Within r²SCAN+U, CrCaP₄O₁₂ [C2/c] is found to have a nearest neighbours (P–O) of 1.47 Å, a nearest neighbours (Cr–O) of 2.02 Å and a nearest neighbours (Ca–O) of 2.24 Å.
Zn₂TeF₈ [C2/m] was studied in r²SCAN, where its nearest neighbours (Zn–F) equals 1.96 Å and its nearest neighbours (Te–F) equals 2.08 Å.
AmNaFr₂Br₆ [Fm-3m] was studied in r²SCAN+rVV10, where its nearest neighbours (Am–Br) equals 2.84 Å, its nearest neighbours (Na–Br) equals 2.85 Å and its nearest neighbours (Fr–Br) equals 4.02 Å.
Within r²SCAN, Nb₂LaRb₂O₇ [Cmcm] is found to have a nearest neighbours (Nb–O) of 1.84 Å, a nearest neighbours (La–O) of 2.49 Å and a nearest neighbours (Rb–O) of 2.82 Å.
PrCo2As2 [I4/mmm] was studied in r²SCAN, where its nearest neighbours (Co–As) equals 2.33 Å and its nearest neighbours (Pr–As) equals 3.19 Å.
Within r²SCAN+rVV10, CsHPo [Amm2] is found to have a nearest neighbours (H–H) of 0.75 Å, a nearest neighbours (Po–Po) of 3.23 Å and a nearest neighbours (Cs–H) of 3.26 Å.
Within r²SCAN, Al₄CuIrCa₂ [Amm2] is found to have a nearest neighbours (Cu–Al) of 2.50 Å, a nearest neighbours (Ir–Al) of 2.53 Å, a nearest neighbours (Ca–Ir) of 2.89 Å and a nearest neighbours (Ca–Cu) of 2.90 Å.
Within r²SCAN+rVV10, BiMg₂Cs₂P [P4mm] is found to have a nearest neighbours (Mg–P) of 2.71 Å, a nearest neighbours (Mg–Bi) of 2.93 Å, a nearest neighbours (Cs–P) of 3.72 Å and a nearest neighbours (Cs–Bi) of 3.74 Å.
CsCaCrCl6 [P312] was studied in r²SCAN+U+rVV10, where its nearest neighbours (Cr–Cl) equals 2.37 Å, its nearest neighbours (Ca–Cl) equals 2.71 Å and its nearest neighbours (Cs–Cl) equals 3.42 Å.
AgLi₂KI₄ [I-42m] was studied in r²SCAN+rVV10, where its nearest neighbours (Ag–I) equals 2.82 Å, its nearest neighbours (Li–I) equals 2.85 Å and its nearest neighbours (K–I) equals 3.46 Å.
Am₂CaRa₃O₉ [P-3m1] was studied in r²SCAN, where its nearest neighbours (Am–O) equals 2.08 Å, its nearest neighbours (Ca–O) equals 2.31 Å and its nearest neighbours (Ra–O) equals 3.04 Å.
Within r²SCAN, Sn₂Ga₃AgCa₃ [P-62m] is found to have a nearest neighbours (Ag–Ga) of 2.83 Å, a nearest neighbours (Ga–Sn) of 2.89 Å and a nearest neighbours (Ca–Ag) of 3.02 Å.
PuAgRb₂Cl₆ [I4/m] was studied in r²SCAN+rVV10, where its nearest neighbours (Ag–Cl) equals 2.67 Å, its nearest neighbours (Pu–Cl) equals 2.70 Å and its nearest neighbours (Rb–Cl) equals 3.34 Å.
Within r²SCAN+U, Ta₄Mn₂Zn₃O₁₆ [P1] is found to have a nearest neighbours (Ta–O) of 1.87 Å, a nearest neighbours (Zn–O) of 1.88 Å and a nearest neighbours (Mn–O) of 1.91 Å.
Within r²SCAN, Cu₃O₅B [P2₁/c] is found to have a nearest neighbours (B–O) of 1.36 Å and a nearest neighbours (Cu–O) of 1.83 Å.
Hf₂CAs [P6₃/mmc] was studied in r²SCAN, where its nearest neighbours (Hf–C) equals 2.34 Å and its nearest neighbours (Hf–As) equals 2.71 Å.
Within r²SCAN, BaPd5 [P6/mmm] is found to have a nearest neighbours (Pd–Pd) of 2.70 Å and a nearest neighbours (Ba–Pd) of 3.20 Å.
Within r²SCAN, YSi [P21/m] is found to have a nearest neighbours (Si–Si) of 2.48 Å and a nearest neighbours (Y–Si) of 2.95 Å.
Ni₃Tl₂Se₄ [Fmmm] was studied in r²SCAN, where its nearest neighbours (Ni–Se) equals 2.32 Å and its nearest neighbours (Tl–Se) equals 3.49 Å.
Within r²SCAN, ScYLa₂O₆ [P2₁/c] is found to have a nearest neighbours (Sc–O) of 2.10 Å, a nearest neighbours (Y–O) of 2.24 Å and a nearest neighbours (La–O) of 2.37 Å.
Within r²SCAN+rVV10, Sn₃HgCs₂Br₈ [R3m] is found to have a nearest neighbours (Sn–Br) of 2.94 Å, a nearest neighbours (Cs–Br) of 3.42 Å and a nearest neighbours (Hg–Br) of 3.45 Å.
NiYCa [Cmcm] was studied in r²SCAN, where its nearest neighbours (Ni–Ni) equals 2.47 Å, its nearest neighbours (Y–Ni) equals 2.84 Å and its nearest neighbours (Ca–Ni) equals 3.28 Å.
YLaC [P3m1] was studied in r²SCAN+rVV10, where its nearest neighbours (Y–C) equals 2.46 Å and its nearest neighbours (La–C) equals 2.59 Å.
Within r²SCAN, ZnZrHf₂ [P2/m] is found to have a nearest neighbours (Zr–Zn) of 2.85 Å, a nearest neighbours (Hf–Zn) of 2.88 Å and a nearest neighbours (Hf–Hf) of 3.08 Å.
PdAl2 [Pnma] was studied in r²SCAN, where its nearest neighbours (Pd–Al) equals 2.53 Å.
Al₅CoY [P4/mmm] was studied in r²SCAN, where its nearest neighbours (Co–Al) equals 2.45 Å and its nearest neighbours (Y–Al) equals 2.96 Å.
Zn₄CrSc [F-43m] was studied in r²SCAN, where its nearest neighbours (Zn–Zn) equals 2.52 Å, its nearest neighbours (Cr–Zn) equals 2.97 Å and its nearest neighbours (Sc–Zn) equals 2.97 Å.
NaGeSbO₅ [Pna2₁] was studied in r²SCAN, where its nearest neighbours (Ge–O) equals 1.74 Å, its nearest neighbours (Sb–O) equals 1.95 Å and its nearest neighbours (Na–O) equals 2.40 Å.
Within r²SCAN, Ta5V [Cmcm] is found to have a nearest neighbours (Ta–V) of 2.57 Å and a nearest neighbours (Ta–Ta) of 2.64 Å.
Within r²SCAN, Sr3MgAl [Cmcm] is found to have a nearest neighbours (Sr–Mg) of 3.49 Å and a nearest neighbours (Sr–Al) of 3.50 Å.
CaCuP2 [Fmm2] was studied in r²SCAN, where its nearest neighbours (P–P) equals 2.19 Å, its nearest neighbours (Cu–P) equals 2.34 Å and its nearest neighbours (Ca–P) equals 2.93 Å.
PtTl₃K₃O₈ [R-3m] was studied in r²SCAN, where its nearest neighbours (Pt–O) equals 2.03 Å, its nearest neighbours (Tl–O) equals 2.29 Å and its nearest neighbours (K–O) equals 2.70 Å.